formula & symmetry & system & theory & remark & result & observed \\
\hline
orthorhombic LaI2Br(043) & Cmcm & - & r²SCAN+rVV10 & perhaps lowered by a distortion & specific surface energy 0.10 J m-2 & - \\
hexagonal Mo2Ga2C(20-21) & P63/mmc & - & r2SCAN & - & specific surface energy 1.69 J m-2 & - \\
Zr3Nb2Ge3 & P63/mcm & - & r2SCAN & - & bulk modulus B0 148 GPa & - \\
orthorhombic Cu2Ni2Mo3O12 & Pnma & - & r²SCAN+U & - & magnetic moment per atom 0.00 Bohr magnetons per atom & - \\
trigonal Cu2HfS3 & P31c & - & r2SCAN & - & shear modulus 36 GPa; elastic modulus 95 GPa & - \\
Na8HfSi6O18 & R-3m & - & r2SCAN & - & density 3.38 g cm⁻³; E_hull (compound itself excluded from the hull) -8 meV atom⁻¹; atomisation energy per atom 5.63 eV atom⁻¹ & - \\
rhombohedral Na7Ir8O24 & R3 & - & r2SCAN & the magnetic order is undecided & highest magnetic moment on any atom 0.62 μ_B; saturation magnetisation μ_0M_s 0.02 T & - \\
orthorhombic Pd3In2P(010) & Cmcm & - & RPBE & - & hydrogen adsorption energy calculated with the RPBE functional -0.27 eV; ΔE_OH* (RPBE) -0.29 eV; DFT-RPBE adsorption energy of atomic hydrogen minus that of OH 0.02 eV & - \\
triclinic Ba2B2O5 & P-1 & - & r2SCAN & - & magnetic moment per atom 0.00 Bohr magnetons per atom & - \\
Cs2Sb2TeS3 & P-1 & Sn on Sb's site & r²SCAN+rVV10, against HSE06's band edges & - & EA − EV 0.96 eV; depth of the defect's deepest level from the nearer band edge 0.96 eV & - \\
monoclinic Sr2BiScO6 & P21/c & - & HSE06 & - & E_f -2.48 eV atom⁻¹ & - \\
orthorhombic Er3RhB4 & Pmmm & - & PBEsol & 4f moments left out & magnetic moment per atom 0.00 Bohr magnetons per atom & - \\
orthorhombic CdAl2S4 & Pnma & - & r2SCAN & - & density 3.07 g cm⁻³; E_hull (compound itself excluded from the hull) 29 meV atom⁻¹; atomisation energy per atom 4.00 eV atom⁻¹ & CdAl2S4 (thiogallate, I-4): density = 3.06 g/cm³ \\
WZ GaAs & - & interstitial H atom (H_i) & r²SCAN, against HSE06's band edges & - & donor CTL below the CB minimum 0.68 eV; EA − EV 0.66 eV; depth of the defect's deepest level from the nearer band edge 0.66 eV; H⁺ interstitial formation energy at the valence band edge 1.60 eV & - \\
hexagonal BaSi4O9 & P-6c2 & - & r2SCAN & - & E_f -3.10 eV atom⁻¹ & - \\
orthorhombic RuTeS & Pbca & - & HSE06 & - & calculated min. direct gap 1.36 eV & - \\
tetragonal BeSiSb2 & I-42d & - & r²SCAN+rVV10 & - & density 4.79 g cm⁻³; E_hull (compound itself excluded from the hull) 39 meV atom⁻¹; atomisation energy per atom 3.53 eV atom⁻¹ & - \\
hexagonal Mg3AgB4 & P-6m2 & - & r2SCAN & - & E_f -0.16 eV atom⁻¹ & - \\
cubic Ca3SbO & Pm-3m & - & r²SCAN+rVV10 & - & bulk modulus B0 64 GPa & - \\
orthorhombic Cu3MoAsSe3 & Pma2 & - & r2SCAN & - & density 5.70 g cm⁻³; E_hull (compound itself excluded from the hull) 11 meV atom⁻¹; atomisation energy per atom 3.80 eV atom⁻¹ & - \\
cubic Y3Ni11 & Fm-3m & - & r2SCAN & - & E_f -0.22 eV atom⁻¹ & - \\
hexagonal Ti4GaGe & P-6m2 & - & r2SCAN & - & shear modulus 80 GPa; elastic modulus 200 GPa & - \\
monoclinic As4S4(111) & C2/c & - & r²SCAN+rVV10 & - & specific surface energy 0.17 J m-2 & - \\
cubic Er4Os7Ge6 & Im-3m & - & r2SCAN & 4f moments left out & magnetic moment per atom 0.00 Bohr magnetons per atom & - \\
HfW3N6 & P63/mcm & rich: N & r2SCAN & - & surface energy of the most stable facet and termination in the N-rich limit 1.64 J m-2; electron work function for the energetically most favorable surface orientation and termination in the nitrogen-rich limit 4.40 eV & - \\
Mn2Pd9Br & P-4m2 & - & r2SCAN & - & density 9.70 g cm⁻³; E_hull (compound itself excluded from the hull) 98 meV atom⁻¹; atomisation energy per atom 3.98 eV atom⁻¹; density of states at the Fermi level 0.77 per eV per atom & - \\
orthorhombic LuFeCo & Imma & - & r2SCAN & - & calculated bandgap 0.00 eV & - \\
orthorhombic CaTi2O5 & Pnma & - & HSE06 & - & cell volume per atom 13.8 Å³/atom & - \\
trigonal Hf2C & P-3m1 & O in dilute solid solution & r2SCAN & - & heat of solution of oxygen on the carbon sublattice -5.68 eV; E_sol(O_C) at the solubility limit 0.37 eV; volume change per O atom substituting for C -4.1 Å3 & - \\
BaPb3S4 & Pm-3m & neutral Pb vacancy & r²SCAN+rVV10 & - & change in total supercell magnetisation on introducing a vacancy 0.00 μ_B & - \\
CdS & P63/mmc & - & r²SCAN+rVV10 & - & E_f -0.72 eV atom⁻¹ & CdS (ZnS type): formation enthalpy = -162 kJ/mol \\
tetragonal ordered Hf0.2Ti0.8Ni3 & P4/m & interstitial C atom (C_i) & r2SCAN & - & interstitial carbon binding energy -1.93 eV; ΔV_rel(C_i) 9.7 Å3; net cell magnetic moment change ΔM for one added C atom 0.00 μ_B & - \\